Calculated properties

DFT-PBEsol gives CsIn4I5 [I4/m] (remark: without LO-TO splitting) a highest optical phonon frequency at Γ of 116 1/cm.